Ru(0001) with a quarter monolayer of atomic oxygen adsorbed at hcp hollows in a (2×2) arrangement, O atom (bonded to H and C, and to Ru of the surface; donating an H bond to O) of intact adsorbed BuOH, coverage 0.99 × 10¹⁴ cm⁻²; RPBE ΔSCF on r2SCAN+rVV10 geometries (remark: its lab check passed, but had no case like this); binding energy E_b of the oxygen 1s level with respect to the Fermi energy after calibration to one experimental line: 532.86 eV
4H-SiC, N in an interstitial position next to H in an interstitial position, 4H polytype, charge +1, spin 1/2, about Cs symmetry, nucleus: Si with 4 C at 1.84 to 1.88 Å, 2.65 Å from the atom with the most spin, mean of 2 alike; PBEsol on HSE06 geometries; Voronoi spin population of the atom: 0.046 electrons
the aqueous cleavage of the Ge-H bond of Ge(GeH3)2(SiH3)-H (a cluster model of SiGe) by HF2⁻, 3 further explicit waters, etchant at 1 mol/L, direct path with no adduct; PBE0-D3(BJ)/SMD//B3LYP-D4 (remark: this method missed its lab check; the change with temperature is unreliable; ωB97M-V's barriers for Ge and SiGe are far above those from measured etch rates); decadic logarithm of the Eyring–Polanyi rate per bond in s⁻¹ at 80 °C with etchant at 1 mol dm⁻³: -8.8
adsorbate reaction NH* + O* ⟶ OH* + N* on the (0001) surface of cobalt; rev-vdW-DF2; N-H bond length in the transition state (breaking bond): 1.32 Å; H-O bond length in the transition state (forming bond): 1.26 Å; magnitude of the TS imaginary frequency with the slab atoms held fixed: 1642 cm^-1; q_ads(TS), net Bader charge: -1.47 e; ZPE(TS) − ZPE(reactant state): -0.14 eV
transition state (MoCl5 + Si(OH)(OSiH3)3 → Mo(OSi(OSiH3)3)Cl4 + HCl, gas phase), doublet path; second reactant: a molecular model of a lone silanol; surface modeled: silica; ωB97X-D3(BJ); absolute frequency of the imaginary mode: 973 cm^-1; Hirshfeld charge of the first reactant fragment: 0.08 e; net spin population on the first reactant fragment: 0.99
amorphous phase of IrSi, from a melt-quench simulation; GGA-PBEsol (remark: a learned potential made the glass); typical distance from each Ir atom to its closest Ir neighbor: 2.78 Å; typical nearest-neighbor distance d_NN from Ir sites to Si atoms: 2.35 Å; typical distance from each Si atom to its closest Si neighbor: 2.67 Å
amorphous In-Ga-Zn-O (In:Ga:Zn = 10:1:1), Ga atom (bonded to 6 O at 1.92 to 2.27 Å), defect-free quenched configuration #3; LAK on r2SCAN geometries (remark: such values missed their lab check; a learned potential made the glass); C_Q(⁷¹Ga): 19.0 MHz
β-Si3N4, H in an interstitial position next to a B-for-Si substitution, N↑ − N↓ equivalent to 0 μB at q = 0 and 1 μB at q = -1, higher-lying local minimum at q = 0; HSE (remark: a lower electronic state was found; one charge is never the lowest (negative U); the carrier changes its orbital on the way; one vibration describes it poorly; such barriers missed their lab check, and real ones can be far lower); classical activation energy for hole capture at charge -1, from the CC diagram: 0.00 eV